low-density amorphous InGaZnO4 (5.24 g/cm³), Ga atom (bonded to 4 O at 1.85 to 1.88 Å), pristine, quenched model 8; HSE06 on r2SCAN geometries (remark: such values missed their lab check; a learned potential made the glass); ⁷¹Ga C_Q: -7.3 MHz